{"compound": "an adlayer of SiH on Si-terminated CoSi2(111)", "system": "1.12 nm² cell", "method": "optB88-vdW//rev-vdW-DF2", "remark": "not checked against measurements", "E_form per adsorbate (mean, 0.9 nm⁻², reference states SiH₄(g), H₂(g)) [eV]": -0.46, "E_form per adsorbate (mean, 2.7 nm⁻², reference states SiH₄(g), H₂(g)) [eV]": -0.67, "E_form per adsorbate (mean, 5.4 nm⁻², reference states SiH₄(g), H₂(g)) [eV]": -0.59, "E_form per adsorbate (mean, 8.1 nm⁻², reference states SiH₄(g), H₂(g)) [eV]": -0.57, "E_form per adsorbate (mean, 9.0 nm⁻², reference states SiH₄(g), H₂(g)) [eV]": -0.49, "E_form per adsorbate (mean, 9.9 nm⁻², reference states SiH₄(g), H₂(g)) [eV]": -0.43}
{"compound": "NH₂/CoSi(100), Co/Si-terminated surface", "system": "lateral cell area: 1.17 nm²", "method": "RPBE//rev-vdW-DF2", "remark": "not checked against measurements; the surface itself rearranges; at best metastable in rev-vdW-DF2; a forced packing, past saturation", "E_form per adsorbate (mean, 16.2 nm⁻², reference states NH₃(g), H₂(g)) [eV]": 1.03}
{"compound": "an adlayer of CN on Ni/Si-terminated NiSi(010) (axes b < a < c)", "system": "1.16 nm² cell", "method": "r2SCAN+rVV10//rev-vdW-DF2", "remark": "not checked against measurements; the surface itself rearranges", "average formation energy per adsorbate at a coverage of 3.5 nm⁻², relative to gas-phase CH₄, NH₃ and H₂ [eV]": 2.23}
{"compound": "an adlayer of CHC on Si-terminated MnP-type RhSi(011) (axes b < a < c)", "system": "1.58 nm² cell", "method": "optB88-vdW//rev-vdW-DF2", "remark": "not checked against measurements; the surface itself rearranges", "E_form per adsorbate (mean, 6.3 nm⁻², reference states CH₄(g), H₂(g)) [eV]": 3.69, "E_form per adsorbate (mean, 10.7 nm⁻², reference states CH₄(g), H₂(g)) [eV]": 3.92}
{"compound": "H adatom layer on the Si-terminated (112) face of tetragonal-phase WSi₂", "system": "lateral cell area: 1.24 nm²", "method": "rev-vdW-DF2", "remark": "not checked against measurements", "E_f per adsorbate at 16.9 nm⁻² (average, referenced to H₂(g)) [eV]": -0.17}
{"compound": "B adlayer on the Cu(111) surface", "system": "lateral cell area: 0.9 nm²", "method": "optB88-vdW//rev-vdW-DF2", "remark": "lies above a mixture of thinner and denser layers in rev-vdW-DF2", "E_form per adsorbate (mean, 4.4 nm⁻², reference states BH₃(g), H₂(g)) [eV]": -0.10, "E_form per adsorbate (mean, 6.7 nm⁻², reference states BH₃(g), H₂(g)) [eV]": -0.41, "E_form per adsorbate (mean, 8.9 nm⁻², reference states BH₃(g), H₂(g)) [eV]": -0.46, "E_form per adsorbate (mean, 11.1 nm⁻², reference states BH₃(g), H₂(g)) [eV]": -0.53, "E_form per adsorbate (mean, 13.3 nm⁻², reference states BH₃(g), H₂(g)) [eV]": -0.62, "E_form per adsorbate (mean, 15.5 nm⁻², reference states BH₃(g), H₂(g)) [eV]": -0.61}
{"compound": "CHC adlayer on the Al-terminated Al₃Ta (110) facet", "system": "lateral cell area: 1.4 nm²", "method": "rev-vdW-DF2", "remark": "not checked against measurements; the surface itself rearranges", "E_form per adsorbate (mean, 2.9 nm⁻², reference states CH₄(g), H₂(g)) [eV]": 3.12, "E_form per adsorbate (mean, 4.3 nm⁻², reference states CH₄(g), H₂(g)) [eV]": 3.09, "E_form per adsorbate (mean, 7.2 nm⁻², reference states CH₄(g), H₂(g)) [eV]": 3.23}
{"compound": "C₂H₅/RhAl(110), Al/Rh-terminated surface", "system": "lateral cell area: 1.01 nm²", "method": "rev-vdW-DF2", "remark": "not checked against measurements", "E_form per adsorbate (mean, 1.0 nm⁻², reference states CH₄(g), H₂(g)) [eV]": 1.27, "E_form per adsorbate (mean, 3.0 nm⁻², reference states CH₄(g), H₂(g)) [eV]": 1.25, "E_form per adsorbate (mean, 4.0 nm⁻², reference states CH₄(g), H₂(g)) [eV]": 1.23, "E_form per adsorbate (mean, 4.9 nm⁻², reference states CH₄(g), H₂(g)) [eV]": 1.26, "E_form per adsorbate (mean, 5.9 nm⁻², reference states CH₄(g), H₂(g)) [eV]": 1.31, "E_form per adsorbate (mean, 6.9 nm⁻², reference states CH₄(g), H₂(g)) [eV]": 1.53}